Computed values

| compound | case | method | remark | result |
|---|---|---|---|---|
| missing O atom near the interface of amorphous La2O3 with amorphous SiO2 | 5.8 Å from interface 2 in a-SiO2, coordinated by 2 Si | TASK | one site in one model; a metastable level in HSE06; the same calculation in HSE06 missed its lab check | defect level (+1/0) above EV of a-La2O3 0.62 eV |
| an O vacancy near the interface of amorphous La2O3 on amorphous HfO2 | 4.1 Å into the amorphous HfO2 from interface 2, at a site bonded to 3 Hf | HISS | one site in one model; a nearby site is lower; a lower state of another sort isn't counted; a lower structure may be missing; the same calculation in HSE06 missed its lab check | defect level (+2/+1) above EV of a-La2O3 3.34 eV |